compound	system	theory	remark	shortest bond length Rh-Rh [Å]	longest bond length Rh-Rh [Å]	bond length Rh-Si (to the adsorbate) [Å]
adsorbate-free Rh(111)	surface Rh atom (bonded to 9 Rh, and to Si of the adsorbate; 0.1 Å above the adsorbate-free surface's top heavy atom; one of 2 alike) beside reacted SiH2I2 (split into SiH (on Rh), H (on Rh) and 2 × I (on Rh)), coverage 1.01 × 10¹⁴ cm⁻²	r2SCAN+rVV10	other products may be lower	2.66	2.78	2.29